First-principles data

RaSrLaI7 (C2/m)
functional: the learned potential PET-MAD, at its own relaxed structure and not DFT's
volume in a learned potential, at its own relaxed structure: 76.82 Å³ per atom
formation energy in a learned potential, at its own relaxed structures: -1.856 eV per atom

HfGeO4 (I41/a), start: r²SCAN
functional: GW (G0W0 from r2SCAN)
calculated band gap: 6.79 eV

Ba2O6SrW (R-3, no. 148)
functional: HSEsol
calculated least direct gap: 4.50 eV
density: 6.95 g/cm³
energy above competing phases: -38 meV/atom

MoSi2N4 (P63/mmc)
functional: r2SCAN
density: 4.73 g/cm³
energy above competing phases: -58 meV/atom
cohesive energy: 5.97 eV/atom

B2O6Tl2Zr (P63, no. 173)
functional: r2SCAN+rVV10
density: 6.19 g/cm³
energy above competing phases: 11 meV/atom
cohesive energy: 6.14 eV/atom

NaRhAs (Cmcm)
functional: r2SCAN
formation energy: -0.48 eV/atom

Br6Ge3Sr (P3m1, no. 156)
functional: HSE06
calculated band gap: 0.58 eV

NaLiPt2Zn4 (P4/mmm)
functional: r2SCAN
density: 9.73 g/cm³
cohesive energy: 2.94 eV/atom
states at Fermi level: 0.29 per eV per atom